Computed values

Crystal & Symmetry & System & Method & Remark & Tensile surface stress averaged over directions [N/m] \\
\hline
tetragonal CaHf2Rh3 intermetallic & P4/mmm & (100) surface, top layer half a layer of Rh, then CaHf2 & DFT (r2SCAN) & - & 0.8 \\
rhombohedral strontium niobium oxide (Sr3Nb2O8) & R-3m & (0001) surface, top layer Sr, then 3 O & DFT (r2SCAN) & - & 1.1 \\
Sc4Ir2Cu & R-3m & (10-11) surface, ending in Sc over Ir, Sc and Cu & DFT (r2SCAN) & - & 0.7 \\
C12H6KN4O2S & P21/m & (010) surface, ending in O over KC12N4H6S & r²SCAN+rVV10 & - & -0.1 \\
rock-salt LaAs & Fm-3m & (110) surface, ending in LaAs over LaAs & r²SCAN+rVV10 & - & 0.9 \\
orthorhombic copper silicide (Cu3Si) & Pmmn & (001) surface, top layer 2 Cu, then Si & DFT (r2SCAN) & - & 1.3 \\
HoNbO4 & C2/c & (110) surface, ending in HoO over O & DFT (r2SCAN) & 4f levels left out & 1.4 \\
C8H24F6N7NiP & P-1 & (010) surface, ending in 2 H over H and C3H & r²SCAN+rVV10 & - & 0.1 \\
orthorhombic RhGa3 intermetallic & Cmcm & (010) surface, top layer Ga, then 2 Ga & DFT (r2SCAN) & - & 0.2 \\
rhombohedral C3OTi4 & R-3m & (0001) surface, top layer half a layer of O, then Ti & DFT (r2SCAN) & - & 0.7 \\
tetragonal Ti2CoPd intermetallic & P4/mmm & (100) surface, top layer half a layer of Ti, then CoPd & DFT (r2SCAN) & - & 1.3 \\
NaPrTe2 & Fd-3m & (100) surface, ending in NaPrTe2 over NaPrTe2 & r²SCAN+rVV10 & 4f levels left out & 0.4 \\
orthorhombic La3Au4Zn4 intermetallic & Immm & (001) surface, top layer Au, then 2 Zn & DFT (r2SCAN) & - & 0.2 \\
orthorhombic strontium copper sulfide (SrCu4S3) & Cmcm & (100) surface, top layer SrCu4S3, then SrCu4S3 & DFT (r2SCAN) & - & -0.4 \\
hexagonal Ni3Sn & - & (0001) surface, top layer Ni3Sn, then Ni3Sn & DFT (r2SCAN) & - & 3.5 \\
half-Heusler MnRhSb & - & (100) surface, top layer half a layer of Rh, then MnSb & DFT (r2SCAN) & - & 1.0 \\